Compound, Symmetry, lab value, Functional, Remark, ΔHf [eV per atom]
Mg-V-Ru compound MgVRu2, "P4/mmm, #123", -, optB88-vdW, doubtful: it includes the strain energy of another functional's geometry, -0.27
sodium indate, "R-3m, #166", -, r2SCAN+D4, -, -1.92
Ti-Mo-Ru-Ag compound TiMo5RuAg, "Pmm2, #25", -, HSE06, doubtful: it includes the strain energy of another functional's geometry, 0.18
Al4BAs5, R3m, -, r2SCAN, -, -0.39
Rh-Cu-Al compound Rh4CuAl5, "P4/mmm, #123", -, revTPSS, doubtful: it includes the strain energy of another functional's geometry, -0.91
potassium platinum selenide K2Pt3Se4, "Fmmm, #69", -, revTPSS, -, -0.61
Mg-Cd-Zn-Sn compound Mg3Cd3Zn4Sn2, "I4/mmm, #139", -, BEEF-vdW, -, 0.00
vanadium silver silicide VAgSi2, "P4/mmm, #123", -, PET-OMAD-S (machine-learned potential), -, 0.00
indium gallium aluminum antimonide In2GaAlSb4, "I-4, #82", -, WC, doubtful: it includes the strain energy of another functional's geometry, -0.11
CaNaSCl, R3m, -, RPA@r2SCAN, -, -2.18
Pt4Se3S5, Pm, -, r2SCAN+D3(BJ), -, -0.48
magnesium cadmium tin antimonide MgCdSn2Sb4, "I-4, #82", -, LDA, -, -0.05
K3NaN4F2, "Cm, #8", -, BEEF-vdW, doubtful: it includes the strain energy of another functional's geometry, -1.17
hafnium vanadium nitride HfV3N4, "Pmm2, #25", -, r2SCAN, -, -1.30
Sr3CaN2F2, R-3m, -, SevenNet-0 (machine-learned potential), -, -1.91
Ag2HgGeTe4, I-42m, -, LDA, -, -0.04
Ga3Al2P3N2, R3m, -, r2SCAN+rVV10, -, -0.47
yttrium tantalum nitride YTaN2, "R-3m, #166", -, r2SCAN+SOC, -, -1.55
Pt-Ag compound Pt7Ag, "Fm-3m, #225", -, r2SCAN, -, -0.02
copper cadmium zinc oxide Cu3CdZn2O6, "P3m1, #156", -, PBEsol, -, -0.83
TiNbCo2NiAl, "C2/m, #12", -, HSE06, -, -0.14
Pb4Zn2Se5Te, "P-3m1, #164", -, r2SCAN+SOC, -, -0.48
Sr4GeSe5, I4, -, HSE06, -, -1.81
Hg4SnSe3Te2, R3m, -, TM, doubtful: it includes the strain energy of another functional's geometry, -0.15
Mo2C, P-31m, "Mo2C (phase not stated): formation enthalpy -10.9 kcal/mol, or -0.158 eV/atom (298 K)", LDA, doubtful: it includes the strain energy of another functional's geometry, -0.18
strontium palladium germanide SrPdGe3, "I4mm, #107", -, PBEsol, -, -0.61
In5GaP4Sb2, "P3m1, #156", -, PET-MAD-S 1.6 (machine-learned potential), -, -0.27
indium gallium aluminum antimonide InGa2Al2Sb5, "I-4m2, #119", -, PET-MAD-S 1.6 (machine-learned potential), -, -0.24
Hf2CCd, "R3m, #160", -, MACE-MPA-0 (machine-learned potential), -, -0.60
K2SnSeTe, "P21/m, #11", -, PET-MAD-S 1.6 (machine-learned potential), -, -0.99
Mg-In-Cu compound MgInCu4, "F-43m, #216", -, HSE06, -, -0.14
YGa3N4, R3m, -, r2SCAN+D3(BJ)-ATM, -, -0.78